Computed values

We ran r2SCAN+SOC on electrons in ScRhSi2 [Pnma] (remark: The undoped crystal's own electrons and holes change the coefficient by 10 μV/K or more up to 10²¹ per cm³ at 300 K, up to 10²¹ at 600 K and up to 10²¹ at 900 K, and the second set's often at heavier doping and lower temperature too. Those values, of which some even have their sign reversed, hang on the overlap, and on giving electrons and holes the same relaxation time. HSE06 gives these bands no gap) and found that its thermopower at 600 K for a doping level of 1e+19 cm⁻³ is 7 μV/K. When amorphous Fe68B32 is calculated with r²SCAN (remark: a learned potential made the glass), the elastic modulus (E) is 198.418 GPa. We ran r²SCAN on monoclinic In8Sn2Bi [C2/m] and found that its energy above the convex hull is 95 meV/atom. We ran r²SCAN on the 189Os Mössbauer spectrum of Na2RuOsO6 [P21/c] and found that its electric quadrupole interaction parameter eQV_zz for osmium is 2.50 mm/s, its V_zz at the Os nucleus is 3.51 ×10²¹ V/m² and its EFG asymmetry (Os) is 0.55. We ran r2SCAN with HSE06 band edges on N substituting for O (N_O) in tetragonal yttrium oxytelluride [I4/mmm] (at the chemical potential limit most favorable to the defect) and found that its ΔH_f (E_F = E_VBM + E_g/2) is 0.54 eV. When C on Zr's site in monoclinic ZrO2 [P21/c] (in the growth that favours it most) is calculated with r2SCAN with HSE06 band edges (remark: further charges may be stable), the charge-state +4 formation energy (E_F at the VB maximum) is -0.58 eV, the charge-state +3 formation energy (E_F at the VB maximum) is -0.01 eV, the charge-state +2 formation energy (E_F at the VB maximum) is 0.58 eV, the charge-state +1 formation energy (E_F at the VB maximum) is 0.99 eV, the charge-state 0 formation energy (E_F at the VB maximum) is 1.92 eV and the charge-state -1 formation energy (E_F at the VB maximum) is 6.47 eV. When orthorhombic Fe2Pd2Pt [Immm] is calculated with r2SCAN+SOC, the local orbital moment on Fe for spin quantisation along the a axis is 0.061 μB, the local orbital moment on Pd for spin quantisation along the a axis is 0.027 μB, the m_orb(Fe) for M ∥ b is 0.068 μB, the m_orb(Pd) for M ∥ b is 0.021 μB and the m_orb(Pt) for M ∥ b is 0.105 μB. We ran r2SCAN with HSE06 band edges on Sb on Ge's site in Bi12GeO20 [I23] (in the growth that favours it most) and found that its charge-state +1 formation energy (E_F at the VB maximum) is -1.71 eV. We ran r²SCAN on tetragonal Ca2Cu4AuGe3 [P-4m2] and found that its V_zz at the Au nucleus is 15.2 ×10²¹ V/m² and its EFG asymmetry (Au) is 0.00. When tetragonal TiPdPtCu [I-4m2] is calculated with r²SCAN, the V_zz at the Pt nucleus is 4.73 ×10²¹ V/m² and the EFG asymmetry (Pt) is 0.00. When trigonal Ti6NbMo2 [P-3m1] is calculated with r²SCAN, the Curie–Weiss temperature is 86 K. We ran r²SCAN on orthorhombic TaNb14Pt [Cmmm] and found that its V_zz at the Pt nucleus is 6.00 ×10²¹ V/m² and its EFG asymmetry (Pt) is 0.18. When ScTa2Pt9 [P4/mmm] is calculated with r²SCAN, the V_zz at the Ta nucleus is 2.63 ×10²¹ V/m². We ran r²SCAN on the 193Ir Mössbauer spectrum of Ti4IrAg [P4/mmm] and found that its ΔE_Q(Ir) is -1.02 mm/s, its V_zz at the Ir nucleus is -6.62 ×10²¹ V/m² and its EFG asymmetry (Ir) is 0.00. When cubic Cs2LiNpCl6 [Fm-3m] is calculated with r2SCAN+rVV10, the atomisation energy per atom is 4.00 eV/atom and the mass density is 4.09 g/cm^3. When orthorhombic Sc2CoP [Amm2] is calculated with r²SCAN, the antiferromagnetic ordering temperature is 258 K and the spin-wave velocity along the slowest direction is 16 km s⁻¹. When iridium-193 Mössbauer spectra of trigonal La6RhIr [P-31c] is calculated with r²SCAN, the ΔE_Q(Ir) is 0.08 mm/s, the V_zz at the Ir nucleus is 0.54 ×10²¹ V/m² and the EFG asymmetry (Ir) is 0.00. We ran r²SCAN on trigonal NaCeAu2P2 [P-3m1] and found that its V_zz at the Au nucleus is 51.0 ×10²¹ V/m² and its EFG asymmetry (Au) is 0.00. When monoclinic La3AsN [C2/m] is calculated with r2SCAN+rVV10, the V_zz at the As nucleus is 4.78 ×10²¹ V/m², the EFG asymmetry (As) is 0.33, the magnitude of the As quadrupole coupling constant is 35.9 MHz, the highest ν_NQR(As) is 18.3 MHz, the V_zz at the N nucleus is 1.44 ×10²¹ V/m² and the EFG asymmetry (N) is 0.76. We ran r²SCAN on monoclinic PtCu2Au6 [C2/m] and found that its V_zz at the Pt nucleus is 1.26 ×10²¹ V/m² and its EFG asymmetry (Pt) is 0.99. We ran r²SCAN on iridium-193 Mössbauer spectra of orthorhombic V6RuIr [Amm2] and found that its ΔE_Q(Ir) is -0.95 mm/s, its V_zz at the Ir nucleus is -5.92 ×10²¹ V/m² and its EFG asymmetry (Ir) is 0.50. We ran r2SCAN+U+rVV10 on monoclinic Co2MnO6 [C2/m] and found that its effective mass of holes in a direction inclined at 18° to [10−1] is 2.0 m_0, its effective mass of holes in a direction inclined at 23° to [101] is 2.4 m_0 and its m*_h,b is 2.7 m_0. In the lab, YMg (Pm-3m) shows a C11 of 53.3 GPa and a C12 of 36.4 GPa. When B2 YMg [Pm-3m] is calculated with vdW-DF-cx, the isotropic transverse contraction ratio is 0.282, the elastic stiffness c11 is 51.3 GPa, the elastic stiffness c12 is 36.0 GPa and the elastic stiffness c13 is 36.0 GPa. When orthorhombic Fr2CoO3 [Cmcm] is calculated with r2SCAN+SOC, the m_orb(Co) for M ∥ b is 0.040 μB. We ran r2SCAN with HSE06 band edges on Mn on Ti's site in Ti3O3N2 [Cm] (site 2a at 0.73 0 0.89) (remark: further charges may be stable) and found that its classical barrier for nonradiative electron capture in the +1 charge state is 0.32 eV. We ran r2SCAN shifted to the HSE06 gap on cubic Cs2BiF6 [Fm-3m] and found that its photon energy at which the direct absorption coefficient reaches 1 μm⁻¹ is 1.66 eV, its theoretical absorption onset energy minus bandgap is 0.17 eV and its photon energy at which the direct absorption coefficient reaches 10 μm⁻¹ is 1.66 eV. We ran r²SCAN on tetragonal CuAuSb [P4/nmm] and found that its V_zz at the Au nucleus is -3.84 ×10²¹ V/m², its EFG asymmetry (Au) is 0.00, its magnitude of the Au quadrupole coupling constant is 50.8 MHz and its highest ν_NQR(Au) is 25.4 MHz. When triclinic Ca2TaVO6 [P-1] is calculated with r2SCAN+SOC, the magneto-crystalline anisotropy energy density K_MCA is 0.016 MJ/m³ and the magnetic anisotropy ΔE is 0.012 meV per magnetic atom. We ran r²SCAN on BaIr2As2 [C2/c] and found that its V_zz at the Ir nucleus is 14.0 ×10²¹ V/m² and its EFG asymmetry (Ir) is 0.94. When tetragonal MgZrHg2 [P4/mmm] is calculated with r²SCAN, the V_zz at the Hg nucleus is -6.37 ×10²¹ V/m². When orthorhombic Y3Pd2Si3 [Cmcm] is calculated with r2SCAN+SOC (remark: The undoped crystal's own electrons and holes change the coefficient by 10 μV/K or more up to 10²¹ per cm³ at 300 K, up to 10²¹ at 600 K and up to 10²¹ at 900 K, and the second set's often at heavier doping and lower temperature too. Those values hang on the overlap, and on giving electrons and holes the same relaxation time. HSE06 gives these bands no gap), the S_a (undoped, 300 K) is 9 μV/K. We ran r²SCAN on iridium-193 Mössbauer spectra of tetragonal BaRuIrSi2 [I-4m2] and found that its ΔE_Q(Ir) is 3.37 mm/s, its V_zz at the Ir nucleus is 21.8 ×10²¹ V/m² and its EFG asymmetry (Ir) is 0.00.